Compound; Case; Functional; Remark; Ionization energy [eV]
zirconium disulfide; nanosheet, -0.75% uniaxial strain along a shortest lattice vector; PBE; -; 6.41
tungsten disulfide; nanosheet; HSE06@PBE; -; 5.90
WSe2; sheet, on the lattice of WS2; PBE; -; 4.94
germanium monoxide; nanosheet; r2SCAN; -; 6.08
hafnium titanium sulfide HfTiS4; nanosheet; HSE06; -; 6.63
GeSb2S4; nanosheet, -0.5% biaxial strain in its plane; LDA; doubtful; 6.18
Ge2SSe3; nanosheet; RPBE; -; 5.56
mercuric bromide; nanosheet; TPSS; -; 7.16
gallium(II) sulfide; nanosheet, -1.2% biaxial strain in its plane; r2SCAN+D4; -; 6.51
Sn3Se4S2; nanosheet, +1% uniaxial strain in its plane, at right angles to a shortest lattice vector; PBEsol; -; 6.21
tin monoxide; nanosheet; r2SCAN; -; 5.68
ZrTiS2Se2; sheet, +2% uniaxial strain in its plane, at right angles to a shortest lattice vector; PBE; -; 5.64
SnS2; sheet, +2% biaxial strain in its plane; HSEsol; -; 7.52
antimony telluride; nanosheet, +1% biaxial strain in its plane; PBE; -; 5.08
WSSe; nanosheet, +2% uniaxial strain along a shortest lattice vector; HSE06@PBE; -; 5.55
CoCl2; sheet, +2% uniaxial strain in its plane, at right angles to a shortest lattice vector; PBE+U; -; 7.43